Computed values

At the scalar-relativistic Hartree-Fock level, a pair of neutral Cd and Sn atoms in vacuum (lowest-lying state found, classical elastic scattering, repulsive part of the interaction, vs. relative kinetic energy) (remark: not checked against measurements) shows a σm at 100 eV of 5.50 Å², a σm at 300 eV of 3.60 Å², a σm at 1000 eV of 2.00 Å² and a σm at 3000 eV of 1.09 Å².

According to scalar-relativistic r2SCAN, a pair of neutral Cr and Sn atoms in vacuum (lowest-lying state found, classical elastic scattering, repulsive part of the interaction, vs. relative kinetic energy) (remark: not checked against measurements) has a σm at 100 eV of 4.55 Å², a σm at 300 eV of 2.76 Å², a σm at 1000 eV of 1.44 Å² and a σm at 3000 eV of 0.758 Å².

At the scalar-relativistic CCSD(T) level, a pair of neutral Cr and I atoms in vacuum (lowest-lying state found, classical elastic scattering, repulsive part of the interaction, vs. relative kinetic energy) (remark: not checked against measurements) shows a σm at 100 eV of 4.71 Å², a σm at 300 eV of 2.90 Å² and a σm at 1000 eV of 1.50 Å².

According to scalar-relativistic r2SCAN, a pair of neutral B and Hf atoms in vacuum (lowest-lying state found, classical elastic scattering, repulsive part of the interaction, vs. relative kinetic energy) (remark: not checked against measurements) has a σm at 100 eV of 2.47 Å², a σm at 300 eV of 1.45 Å², a σm at 1000 eV of 0.697 Å² and a σm at 3000 eV of 0.318 Å².

At the scalar-relativistic Hartree-Fock level, a pair of neutral H and Se atoms in vacuum (lowest-lying state found, classical elastic scattering, repulsive part of the interaction, vs. relative kinetic energy) (remark: not checked against measurements) shows a σm at 100 eV of 0.922 Å², a σm at 300 eV of 0.395 Å², a σm at 1000 eV of 0.138 Å² and a σm at 3000 eV of 0.0438 Å².

According to scalar-relativistic PBE0, a pair of neutral Si and Br atoms in vacuum (lowest-lying state found, classical elastic scattering, repulsive part of the interaction, vs. relative kinetic energy) (remark: not checked against measurements) has a σm at 100 eV of 3.65 Å², a σm at 300 eV of 2.05 Å², a σm at 1000 eV of 1.01 Å² and a σm at 3000 eV of 0.468 Å².

At the scalar-relativistic r2SCAN level, a pair of neutral F and Os atoms in vacuum (lowest-lying state found, classical elastic scattering, repulsive part of the interaction, vs. relative kinetic energy) (remark: not checked against measurements) shows a σm at 100 eV of 2.95 Å², a σm at 300 eV of 1.84 Å², a σm at 1000 eV of 0.989 Å² and a σm at 3000 eV of 0.490 Å².

According to scalar-relativistic PBE0, a pair of neutral Be and Mg atoms in vacuum (lowest-lying state found, classical elastic scattering, repulsive part of the interaction, vs. relative kinetic energy) (remark: not checked against measurements) has a σm at 100 eV of 1.47 Å², a σm at 300 eV of 0.700 Å², a σm at 1000 eV of 0.245 Å² and a σm at 3000 eV of 0.0763 Å².

At the scalar-relativistic LDA level, a pair of neutral Mo and Os atoms in vacuum (lowest-lying state found, classical elastic scattering, repulsive part of the interaction, vs. relative kinetic energy) (remark: not checked against measurements) shows a σm at 100 eV of 4.67 Å², a σm at 300 eV of 3.23 Å², a σm at 1000 eV of 1.94 Å² and a σm at 3000 eV of 1.09 Å².

According to scalar-relativistic CCSD(T), an isolated pair of neutral H and Zn atoms (lowest electronic state found, classical scattering by the repulsive part of the potential, by centre-of-mass energy) (remark: not checked against measurements) has a σm at 100 eV of 0.763 Å², a σm at 300 eV of 0.349 Å², a σm at 1000 eV of 0.127 Å² and a σm at 3000 eV of 0.0391 Å².

According to scalar-relativistic r2SCAN, an isolated pair of neutral Sr and Cd atoms (lowest electronic state found, classical scattering by the repulsive part of the potential, by centre-of-mass energy) (remark: not checked against measurements) has a σm at 100 eV of 5.05 Å², a σm at 300 eV of 3.15 Å², a σm at 1000 eV of 1.79 Å² and a σm at 3000 eV of 0.940 Å².

According to scalar-relativistic r2SCAN, a pair of neutral C and Kr atoms in vacuum (lowest-lying state found, classical elastic scattering, repulsive part of the interaction, vs. relative kinetic energy) (remark: not checked against measurements) has a σm at 100 eV of 2.58 Å², a σm at 300 eV of 1.43 Å², a σm at 1000 eV of 0.632 Å² and a σm at 3000 eV of 0.267 Å².

According to scalar-relativistic Hartree-Fock, an isolated pair of neutral O and In atoms (lowest electronic state found, classical scattering by the repulsive part of the potential, by centre-of-mass energy) (remark: not checked against measurements) has a σm at 100 eV of 3.04 Å², a σm at 300 eV of 1.76 Å², a σm at 1000 eV of 0.875 Å² and a σm at 3000 eV of 0.399 Å².

According to scalar-relativistic MP2, an isolated pair of neutral Y and Zr atoms (lowest electronic state found, classical scattering by the repulsive part of the potential, by centre-of-mass energy) (remark: not checked against measurements; far from CCSD(T), as second order isn't enough) has a σm at 100 eV of 4.89 Å², a σm at 300 eV of 3.11 Å² and a σm at 1000 eV of 1.66 Å².

At the scalar-relativistic Hartree-Fock level, a pair of neutral H and Te atoms in vacuum (lowest-lying state found, classical elastic scattering, repulsive part of the interaction, vs. relative kinetic energy) (remark: not checked against measurements) shows a σm at 100 eV of 1.23 Å², a σm at 300 eV of 0.563 Å², a σm at 1000 eV of 0.208 Å² and a σm at 3000 eV of 0.0668 Å².

At the scalar-relativistic ωB97M-V level, an isolated pair of neutral C and Br atoms (lowest electronic state found, classical scattering by the repulsive part of the potential, by centre-of-mass energy) (remark: not checked against measurements) shows a σm at 100 eV of 2.47 Å², a σm at 300 eV of 1.37 Å², a σm at 1000 eV of 0.613 Å² and a σm at 3000 eV of 0.259 Å².

At the scalar-relativistic r2SCAN level, a pair of neutral Rb and Hf atoms in vacuum (lowest-lying state found, classical elastic scattering, repulsive part of the interaction, vs. relative kinetic energy) (remark: not checked against measurements) shows a σm at 100 eV of 5.15 Å², a σm at 300 eV of 3.22 Å², a σm at 1000 eV of 1.79 Å² and a σm at 3000 eV of 0.995 Å².

According to scalar-relativistic CCSD(T), an isolated pair of neutral He and Sn atoms (lowest electronic state found, classical scattering by the repulsive part of the potential, by centre-of-mass energy) (remark: not checked against measurements) has a σm at 100 eV of 1.79 Å², a σm at 300 eV of 0.875 Å², a σm at 1000 eV of 0.357 Å² and a σm at 3000 eV of 0.132 Å².

At the scalar-relativistic CCSD(T) level, a pair of neutral Ne and Br atoms in vacuum (lowest-lying state found, classical elastic scattering, repulsive part of the interaction, vs. relative kinetic energy) (remark: not checked against measurements) shows a σm at 100 eV of 2.85 Å², a σm at 300 eV of 1.70 Å², a σm at 1000 eV of 0.829 Å² and a σm at 3000 eV of 0.374 Å².

According to scalar-relativistic LDA, a pair of neutral Ru and Os atoms in vacuum (lowest-lying state found, classical elastic scattering, repulsive part of the interaction, vs. relative kinetic energy) (remark: not checked against measurements) has a σm at 100 eV of 4.70 Å², a σm at 300 eV of 3.26 Å², a σm at 1000 eV of 1.97 Å² and a σm at 3000 eV of 1.11 Å².

According to scalar-relativistic Hartree-Fock, a pair of neutral B and Sc atoms in vacuum (lowest-lying state found, classical elastic scattering, repulsive part of the interaction, vs. relative kinetic energy) (remark: not checked against measurements) has a σm at 100 eV of 1.92 Å², a σm at 300 eV of 1.04 Å², a σm at 1000 eV of 0.417 Å² and a σm at 3000 eV of 0.160 Å².

At the scalar-relativistic MP2 level, an isolated pair of neutral Be and P atoms (lowest electronic state found, classical scattering by the repulsive part of the potential, by centre-of-mass energy) (remark: not checked against measurements) shows a σm at 100 eV of 1.62 Å², a σm at 300 eV of 0.774 Å², a σm at 1000 eV of 0.300 Å² and a σm at 3000 eV of 0.0970 Å².

According to scalar-relativistic ωB97M-V, a pair of neutral Sc and Ir atoms in vacuum (lowest-lying state found, classical elastic scattering, repulsive part of the interaction, vs. relative kinetic energy) (remark: not checked against measurements) has a σm at 100 eV of 4.01 Å², a σm at 300 eV of 2.64 Å², a σm at 1000 eV of 1.51 Å² and a σm at 3000 eV of 0.809 Å².

According to scalar-relativistic MP2, a pair of neutral Ti and La atoms in vacuum (lowest-lying state found, classical elastic scattering, repulsive part of the interaction, vs. relative kinetic energy) (remark: not checked against measurements; less sure, as one determinant describes the pair poorly; far from CCSD(T), as second order isn't enough) has a σm at 100 eV of 4.50 Å², a σm at 300 eV of 2.80 Å², a σm at 1000 eV of 1.47 Å² and a σm at 3000 eV of 0.765 Å².

According to scalar-relativistic PBE0, an isolated pair of neutral Al and Sr atoms (lowest electronic state found, classical scattering by the repulsive part of the potential, by centre-of-mass energy) (remark: not checked against measurements) has a σm at 100 eV of 3.96 Å², a σm at 300 eV of 2.15 Å², a σm at 1000 eV of 1.03 Å² and a σm at 3000 eV of 0.474 Å².

According to scalar-relativistic CCSD(T), a pair of neutral Ca and Cs atoms in vacuum (lowest-lying state found, classical elastic scattering, repulsive part of the interaction, vs. relative kinetic energy) (remark: not checked against measurements; less sure, as one determinant describes the pair poorly) has a σm at 100 eV of 5.33 Å², a σm at 300 eV of 3.07 Å², a σm at 1000 eV of 1.50 Å² and a σm at 3000 eV of 0.740 Å².

At the scalar-relativistic ωB97M-V level, an isolated pair of neutral Mg and W atoms (lowest electronic state found, classical scattering by the repulsive part of the potential, by centre-of-mass energy) (remark: not checked against measurements) shows a σm at 100 eV of 3.85 Å², a σm at 300 eV of 2.26 Å², a σm at 1000 eV of 1.15 Å² and a σm at 3000 eV of 0.579 Å².

At the scalar-relativistic PBE0 level, an isolated pair of neutral Fe and Os atoms (lowest electronic state found, classical scattering by the repulsive part of the potential, by centre-of-mass energy) (remark: not checked against measurements) shows a σm at 100 eV of 3.92 Å², a σm at 300 eV of 2.63 Å², a σm at 1000 eV of 1.55 Å² and a σm at 3000 eV of 0.869 Å².

At the scalar-relativistic CCSD(T) level, a pair of neutral Rb and Y atoms in vacuum (lowest-lying state found, classical elastic scattering, repulsive part of the interaction, vs. relative kinetic energy) (remark: not checked against measurements) shows a σm at 100 eV of 5.27 Å², a σm at 300 eV of 3.13 Å² and a σm at 1000 eV of 1.59 Å².

According to scalar-relativistic r2SCAN, an isolated pair of neutral N and Nb atoms (lowest electronic state found, classical scattering by the repulsive part of the potential, by centre-of-mass energy) (remark: not checked against measurements) has a σm at 100 eV of 2.46 Å², a σm at 300 eV of 1.52 Å², a σm at 1000 eV of 0.736 Å² and a σm at 3000 eV of 0.325 Å².

At the scalar-relativistic r2SCAN level, a pair of neutral Sc and Ag atoms in vacuum (lowest-lying state found, classical elastic scattering, repulsive part of the interaction, vs. relative kinetic energy) (remark: not checked against measurements) shows a σm at 100 eV of 4.03 Å², a σm at 300 eV of 2.48 Å², a σm at 1000 eV of 1.37 Å² and a σm at 3000 eV of 0.697 Å².

At the scalar-relativistic CCSD(T) level, a pair of neutral Br and W atoms in vacuum (lowest-lying state found, classical elastic scattering, repulsive part of the interaction, vs. relative kinetic energy) (remark: not checked against measurements) shows a σm at 100 eV of 4.93 Å², a σm at 300 eV of 3.15 Å² and a σm at 1000 eV of 1.76 Å².